{"formula": "MoO2Br2* → MoO2Br* + Br* on Mo(321) already carrying 10.8 × 10¹⁴ H adatoms/cm²", "case": "1.11 nm² surface supercell", "xc": "RPBE//rev-vdW-DF2", "remark": "it may split as it lands; a ligand has nearly left the adsorbed molecule; the layer rearranges into a higher form than its reference, and a lower one may exist", "transition-state energy relative to the adsorbed reactant [eV]": 0.17}
{"formula": "wurtzite ZnO", "sg": "P63mc", "case": "Se on O's site, net spin 0 μB at charge +2 and 1 μB at charge +1", "xc": "HISS", "remark": "this method missed its lab check", "(2+/+) CTL above the VBM [eV]": 0.74, "(2+/+) CTL below the CBM [eV]": 2.72}
{"formula": "Si30B8O72 model of borosilicate glass with four B for every 15 Si", "case": "one He atom, lowest-energy site in one cell, centered 3.18 Å from the nearest atom of the pristine glass, shortest contact He–O 3.19 Å", "xc": "r²SCAN+rVV10", "remark": "not checked against measurements; the glass is a bond-switching model", "gas insertion energy E_ins (w.r.t. the free gas, negative for binding) [eV]": -0.05, "E_sol(with ZPE) − E_sol(without ZPE) [eV]": 0.01}
{"formula": "TiN(111), with a full layer of NH in the places of the next N", "case": "reaction N-H* + WF6 → N-WF5* + HF (first ligand exchange), 0.93 nm² cell", "xc": "transition-state theory on r²SCAN+rVV10", "remark": "this method missed its lab check on barriers; a higher saddle may lie on the way; a lower path may exist; the products lie above the transition state", "log₁₀ of the rate of crossing the barrier from the gas, per free site, in s⁻¹, at p = 1 Torr and T = 400 °C": -2.4, "log10 of the rate coefficient in s⁻¹ for crossing the barrier out of the adsorbed state at 100 °C": -11.0, "log10 of the rate coefficient in s⁻¹ for crossing the barrier out of the adsorbed state at 200 °C": -6.4, "log10 of the rate coefficient in s⁻¹ for crossing the barrier out of the adsorbed state at 300 °C": -3.4, "log10 of the rate coefficient in s⁻¹ for crossing the barrier out of the adsorbed state at 400 °C": -1.3}
{"formula": "a shorted capacitor of polar (Pca21) Hf0.5Zr0.5O2 (111) between Pt(111) electrodes", "case": "6 cation planes thick, ordered alloy, fcc Pt strained to fit the film, abrupt single-domain model, polarization counted from cubic fluorite, with 1/2 O added and 1/2 H added for each outermost cation at its top interface", "xc": "r²SCAN+rVV10", "remark": "not checked against measurements; an electrode reconstructed; such voltages were far off in lab checks, mostly with the wrong sign", "(φn^top − φn^bottom)/e at zero displacement field [V]": 0.44}
{"formula": "Ge_Rh at the Σ3 (112)[1-10] STGB in CsCl-type RhAl", "case": "solute concentration at the boundary of 1 atom/0.87 nm²", "xc": "r²SCAN", "remark": "not checked against measurements", "ΔW_sep per solute atom (Rice-Wang), solute at the most stable site of either fracture surface, negative for embrittlement [eV]": -2.70, "change in work of separation per unit area (solute at its most stable site on either fracture surface) [J/m²]": -0.50, "E_seg^FS (substitutional in bulk RhAl → lowest-energy site on either fracture surface, negative = bound) [eV]": -4.01}
{"formula": "V_O + F near the interface of m-HfO2(001) on amorphous SiO2", "case": "defect depth 1.5 Å from interface 1, host m-HfO2", "xc": "HSE", "remark": "one site in one model", "total spin magnetization in charge state 0 [μ_B]": 1, "d_min of the F atom (bond to Hf, q = 0) [Å]": 2.192, "net atomic charge on the F atom from IAO population analysis, charge state 0 [e]": -0.51, "Hirshfeld spin on the main spin-bearing atom, Hf, q = 0 [μ_B]": 0.50}
{"formula": "amorphous Al2O3 with 7.2 F/nm²", "case": "ligand transfer F* + CCl4 → Cl* + CFCl3, which hands Cl to a top Al atom (originally bonded to 2 O and 2 F), surface unit cell of 1.11 nm²", "xc": "HSE06-D3(BJ)//r²SCAN+rVV10", "remark": "r2SCAN+rVV10 missed its lab check on barriers; a higher saddle may lie on the way; a lower path may exist; one patch of a glass that a learned potential made; the saddle may be that of another motion; the surface is metastable, as it has a lower form", "activation energy from the adsorbed state [eV]": 1.44, "energy of the TS referenced to the separated reactants [eV]": 0.78, "ETS − E_products(ads) [eV]": 1.31, "overall energy barrier, desorption included (largest energy rise from any state to any later state) [eV]": 1.44}
{"formula": "interphase-boundary diffusion of Au along coincidence-matched Rh(111)/Al-terminated α-Al2O3(0001)", "case": "domain-matched at 3:1 surface unit cells, 30° twist, Al2O3 carrying strains of -2.2% and -2.2%", "xc": "GGA-PBEsol", "remark": "the same calculation in r2SCAN missed its lab check; an idealized interface; the cell's two interfaces act on each other across the thin layer", "Au_Rh–V_Rh pair migration barrier along [-101] [eV]": 1.85, "Au_Rh–V_Rh pair migration barrier along [1-21] [eV]": 1.85}
{"formula": "zinc-blende SiGe", "sg": "F-43m", "case": "Mn on Si's site, an ordered alloy, charge -2, spin 5/2, about Td symmetry, nucleus: Mn with 4 Ge at 2.46 Å, part of the defect and with the most spin", "xc": "r²SCAN on HSE06 geometries", "remark": "a mean over unlike nuclei or directions", "net spin within the atom's Voronoi cell [electrons]": 4.469}
{"formula": "ordered Hf0.5Zr0.5O2", "sg": "Pc", "case": "F_O-La_Hf, polar orthorhombic phase, Hf and Zr in alternate (001) planes, charge -1, spin 1/2, on the O site with 1 Hf and 2 Zr at a mean 2.11 Å, about C1 symmetry, nucleus: F with 2 Zr at 2.16 to 2.19 Å and 1 La at 2.44 Å, part of the defect, 2.16 Å from the atom with the most spin", "xc": "r²SCAN on HSE06 geometries", "remark": "in a test radical the isotropic part was over 25% off the all-electron value", "¹⁹F isotropic hfc constant [MHz]": 4.91, "anisotropic ¹⁹F hyperfine constant b (A∥ = a + 2b) [MHz]": 6.06}
{"formula": "a shorted capacitor of polar (Pca21) ZrO2 (001) between O-ended IrO2(100) electrodes", "case": "8 cation planes thick, rutile IrO2 strained to fit the film, single domain, polarization counted from cubic fluorite, polarized from bottom to top, with one O moved from the film's outermost layer into the electrode at the bottom interface, one per 80 Å², neutral cell", "xc": "r²SCAN+rVV10", "remark": "this method missed its lab check; an electrode reconstructed; the film didn't stay uniform, so its phase and any polarization are only the starting ones", "energy cost of moving the O atom from the film into the electrode [eV]": 5.84}
{"formula": "the reaction IrCl3* + H* → IrCl2* + HCl* on Si-terminated IrSi(011) (axes b < a < c) precovered with 12.7 H per nm²", "case": "1.57 nm² cell", "xc": "harmonic transition-state theory on r²SCAN+rVV10//rev-vdW-DF2", "remark": "the same calculation in rev-vdW-DF2 missed its lab check on clean surfaces' barriers; it may split as it lands; the layer rearranges into a higher form than its reference, and a lower one may exist; a lower path may have been missed; may be too fast, as any rise to the separated fragments isn't counted", "log10 of the forward reaction rate per site in s⁻¹ at unit coverages and 200 °C": 1.2, "log10 of the forward reaction rate per site in s⁻¹ at unit coverages and 300 °C": 3.5, "log10 of the forward reaction rate per site in s⁻¹ at unit coverages and 400 °C": 5.0}
{"formula": "amorphous In-Ga-Zn oxide (In:Ga:Zn = 10:1:1)", "case": "O atom (bonded to 3 In and 1 Zn; to 2 In and 1 Zn without the defect; 3.81 Å from the defect) at an O vacancy holding one H (charge +1; as H on metal; the missing O was bonded to 4 In; nearest metals In at 2.0 Å, In at 2.5 Å, In at 2.6 Å, In at 3.4 Å and In at 4.2 Å)", "xc": "r²SCAN", "remark": "such values missed their lab check; a learned potential made the glass", "¹⁷O NMR quadrupolar coupling parameter C_Q [MHz]": 2.69, "electric field gradient asymmetry parameter": 0.20}
{"formula": "acetic-acid cleavage of the Si–N bond in Si(NHSiH3)2F–NHSiH3 (Si3N4 cluster model) in aqueous solution", "case": "extra explicit waters: 3, etchant: 1 M, mechanism: associative", "xc": "LC-ωPBE-D3(BJ)/SMD//B3LYP-D4", "remark": "this method missed its lab check", "complexation free energy at 25 °C (reactant complex minus separated reactants) [kJ mol⁻¹]": 27.0, "free energy of the Si–O bond-forming transition state TS1 relative to the isolated reactants at 25 °C [kJ mol⁻¹]": 55.7, "ΔG(INT) vs. separated reactants (adduct, 25 °C) [kJ mol⁻¹]": 23.4, "ΔG‡(TS2) with respect to the separated reactants for Si–N bond scission at 25 °C [kJ mol⁻¹]": 46.5, "free energy of the product complex with respect to the isolated reactants at 25 °C [kJ mol⁻¹]": -6.1}
{"formula": "zinc-blende SZn", "sg": "F-43m", "case": "Ru_Zn", "xc": "DD-RSH-CAM", "nearest-neighbour Ru–S distance, charge state -1 [Å]": 2.40, "distance of the Ru atom from the lattice site, charge -1 [Å]": 0.01}